Computed values

compound & symmetry & method & volume [Å³/atom] \\
\hline
Mg$_{3}$Pt$_{12}$Bi & P4/mmm, tetragonal & DFT (r2SCAN) & 15.8 \\
ScMg2Pd & Cmcm & DFT (r2SCAN) & 20.1 \\
Ti3FePd2Al3 & P-62m & DFT (r2SCAN) & 15.0 \\
CaPb2SnCl8 & P2/m & r2SCAN+rVV10 & 30.1 \\
YCoRhSi$_{2}$ & I-4m2, tetragonal & DFT (r2SCAN) & 15.4 \\
W$_{3}$NiB$_{3}$ & Cmcm, orthorhombic & DFT (r2SCAN) & 10.3 \\
Mg(NO3)2·6H2O & P21/c & r2SCAN+rVV10 & 8.9 \\
La2GaSi & Amm2 & DFT (r2SCAN) & 27.1 \\
Hf4SnC2Te & P-6m2 & DFT (r2SCAN) & 17.5 \\
SrTi$_{2}$Ir$_{2}$ & I4/mmm, tetragonal & DFT (r2SCAN) & 20.2 \\
C7H3CdNO4 & P21/c, #14 & r2SCAN+rVV10 & 10.4 \\
Ti2Pd3Pt3 & P63/mmc & DFT (r2SCAN) & 14.9 \\
C$_{10}$H$_{10}$N$_{4}$PtS$_{4}$ & P-1, triclinic & r2SCAN+rVV10 & 12.1 \\
AuZn2Ga8 & C2/m & DFT (r2SCAN) & 18.6 \\
Sr$_{2}$Ag$_{3}$AuAl$_{4}$ & P-4m2, tetragonal & DFT (r2SCAN) & 21.8 \\
MgCrP2O7 & P21/c & r2SCAN+U & 11.5 \\